First-principles data

Calculations on Sr2SeS (space group R-3m) with r2SCAN+rVV10 yield a vibrational contribution to the free energy at 50 K of 26 meV per atom, a vibrational contribution to the free energy at 100 K of 21 meV per atom, a vibrational contribution to the free energy at 200 K of 0.0 meV per atom, a vibrational contribution to the free energy at 298 K of -33 meV per atom, a vibrational contribution to the free energy at 600 K of -178 meV per atom and a vibrational contribution to the free energy at 1000 K of -430 meV per atom.
With DFT-r2SCAN, we obtain for NiAs-type PtSb (space group P63/mmc) a vibrational contribution to the free energy at 50 K of 18 meV per atom, a vibrational contribution to the free energy at 100 K of 11 meV per atom, a vibrational contribution to the free energy at 200 K of -18 meV per atom, a vibrational contribution to the free energy at 298 K of -59 meV per atom, a vibrational contribution to the free energy at 600 K of -229 meV per atom and a vibrational contribution to the free energy at 1000 K of -514 meV per atom.